Computed values

titanium-doped HfO$_2$ in the polar Pca2_1 phase, Ti on 6.25% of cation sites, (001) layer under equibiaxial strain of +2%, one Hf$_{30}$Ti$_2$O$_{64}$ special quasi-random cell, domain-wall-free switching with interchange of spacer and polar sublayers
functional: DFT-PBEsol
remark: not checked against measurements
energy of the reversed state relative to the start, with the dopants left in place: 0.0 meV per formula unit
spontaneous polarization (half the charge switched along c): 44.3 μC/cm²

Hf$_{0.5}$Zr$_{0.5}$O$_2$:Ba (Pca2₁, 3.12% cation-site substitution, 1.56% of O sites vacant for charge balance), (001) layer under equibiaxial strain of +2%, one Zr$_{16}$Hf$_{15}$BaO$_{63}$ special quasi-random cell, domain-wall-free switching with interchange of spacer and polar sublayers
functional: r2SCAN+rVV10
remark: not checked against measurements
energy of the reversed state relative to the start, with the dopants left in place: 17.5 meV per formula unit
spontaneous polarization (half the charge switched along c): 41.5 μC/cm²

polar orthorhombic (Pca21) HfO$_2$ with Y on 6.25% of the cation sites and Nb on 6.25% of the cation sites, biaxially strained (+2%) (001) film, single Hf$_{28}$Y$_2$Nb$_2$O$_{64}$ SQS, coherent polarization reversal through the tetragonal structure
functional: DFT (LDA)
remark: not checked against measurements; the tetragonal structure is no minimum here, so the path may pass by others
energy of the reversed state relative to the start, with the dopants left in place: -2.8 meV per formula unit
spontaneous polarization (half the charge switched along c): 50.1 μC/cm²